Calculated properties

trigonal Ba3Mn2O9Sc in P-3m1; r2SCAN+U; σ_abs/V for a small spherical nanoparticle in water at λ = 400–700 nm 8.1 μm²/μm³; σ_abs/V for a small spherical nanoparticle in water at λ = 700–1350 nm 1.1 μm²/μm³